First-principles data

With PBE+D3(BJ), we obtain for Al4 S1 Se2 Te1 [P3] (biaxially strained by +2% in the (0001) plane) a calculated bandgap energy of 1.01 eV. With PBE, we obtain for Au1 Nb6 Pt1 [Pm-3] (biaxially strained by -2.4% in the (001) plane) a V/N of 17.1 Å^3/atom.